DFT results

[RPBE//r²SCAN+rVV10] clean adatom-covered Si(111)-(2×2) surface, reaction Ge2H6(g) → GeH3* + GeH3* (dissociative adsorption; GeH3 goes to the Si rest atom and GeH3 to the Si adatom) at an adatom and the nearest rest atom (bare Si and bare Si), 1.54 nm² surface cell (remark: r2SCAN+rVV10 missed its lab check on barriers): activation barrier from the adsorbed state = 0.51 eV, apparent barrier referenced to separated reactants = 0.73 eV, reverse activation barrier Ea(rev) = 2.21 eV, ΔE‡_overall, largest rise from any state to a subsequent one = 0.73 eV
[r²SCAN+rVV10] methylated amorphous SiO2 with 2.8 Si-CH3/nm² and 1.4 OH/nm² (model of SiOCH), reaction O-H* + Si2Cl6 → O-SiCl3* + SiHCl3, 1.45 nm² supercell (remark: this method missed its lab check on barriers; one patch of a glass that a learned potential made; the slab may have a lower form): Ea from the adsorbed state = 1.59 eV, transition-state energy referenced to the reactants at infinite separation = 1.06 eV